{"compound": "InGaZnO₄ with an amorphous structure", "system": "O atom (bonded to 1 In, 1 Ga and 1 Zn; to 2 In and 1 Ga without the defect; 3.28 Å from the defect) at an O vacancy holding one H (charge -1; as H on metal; the missing O was bonded to 1 In and 3 Zn; nearest metals Zn at 1.7 Å, Zn at 1.9 Å, Zn at 2.6 Å, In at 3.1 Å and Ga at 3.3 Å)", "method": "LAK on r2SCAN geometries", "remark": "such values missed their lab check; a learned potential made the glass; metals trap two of the electrons, and in HSE06 such forms are almost never as stable as charge +1", "¹⁷O quadrupolar coupling constant C_Q [MHz]": -3.50}
{"compound": "amorphous In-Ga-Zn oxide (In:Ga:Zn = 5:1:3)", "system": "O atom (bonded to 2 In and 2 Zn; 3.44 Å from the defect) at an O vacancy (charge 0; the missing O was bonded to 3 In and 1 Zn; nearest metals Zn at 1.6 Å, In at 2.0 Å, In at 2.2 Å, In at 2.4 Å and In at 3.6 Å)", "method": "HSE06 on r2SCAN geometries", "remark": "such values missed their lab check; a learned potential made the glass; it may ionize in a larger cell", "¹⁷O quadrupolar coupling constant C_Q [MHz]": 3.33}
{"compound": "amorphous In-Ga-Zn oxide (In:Ga:Zn = 4:2:3)", "system": "O atom (bonded to 2 In and 2 Zn; 3.26 Å from the defect) at an O vacancy holding one H (charge +1; as H on metal; the missing O was bonded to 2 In and 2 Zn; nearest metals In at 2.0 Å, Zn at 2.2 Å, In at 2.3 Å, Zn at 2.6 Å and In at 3.4 Å)", "method": "LAK on r2SCAN geometries", "remark": "such values missed their lab check; a learned potential made the glass; the sign means little, as η is near 1", "¹⁷O quadrupolar coupling constant C_Q [MHz]": -0.81}